SiOC(CH3)(CHC(CH3)(O))* → acac* + Si* on the Rh(100) surface, acac: acetylacetonate
functional: optB88-vdW//rev-vdW-DF2
remark: the same calculation in rev-vdW-DF2 missed its lab check; the barrier may be too low, as DFT didn't follow the whole path
transition-state energy relative to the adsorbed reactant: 0.53 eV